Ge₁₁Sn (space group Pm), neutral oxygen at an interstitial site, 24 atoms per supercell by DFT (PBEsol) → DOS within ~0.4 eV of E_F 0.066 states/eV per atom